Simulation summary

Ti4InSnC2 in P-6m2, (11-20) surface, 4.7 Å film; HSE12s; E_vac − E_F: 3.7 eV
tetragonal Y₅RuIr₄ in P4/mmm, #123, (110) surface, thickness t = 9.6 Å; r2SCAN+SOC; E_vac − E_F: 3.7 eV
trigonal SrPt₂CuSi₂ in P-3m1, #164, (10-10) surface, thickness t = 3.6 Å; HSEsol (remark: doubtful); E_vac − E_F: 4.4 eV
Sc₄Ru₃Si, (110) surface slab, ~9 Å thick, indexed on the ordered crystal's axes, outermost Ru replaced by Ir; LDA; E_vac − E_F: 4.4 eV
YPd₂Au₈, (100) surface slab, ~7 Å thick, indexed on the ordered crystal's axes, outermost Au replaced by Ag; r2SCAN; E_vac − E_F: 4.5 eV
CrPt5, (010) film, about 12 Å thick, with Ni for the outermost Pt; PBEsol; E_vac − E_F: 4.7 eV
AgAl in C2/m, (100) surface, 8.2 Å film; r2SCAN; E_vac − E_F: 4.4 eV
orthorhombic YPdAs in Pnma, #62, (100) surface, thickness t = 13.9 Å; PBEsol; E_vac − E_F: 2.6 eV
tetragonal Y₃Fe₂B₂N₃ in I4/mmm, #139, (100) surface, thickness t = 3.4 Å; vdW-DF2; E_vac − E_F: 3.5 eV
MgRu2Al3, (110) film, about 9 Å thick (on the ordered crystal's own axes); rMS-RPBEl; E_vac − E_F: 4.3 eV
orthorhombic FeAl₅ in Pmma, #51, (001) surface, thickness t = 13.9 Å; OFR2; E_vac − E_F: 4.3 eV
tetragonal MgAg₂Cu in I4/mmm, #139, (100) surface, thickness t = 6.0 Å; HSE06 (remark: doubtful); E_vac − E_F: 4.1 eV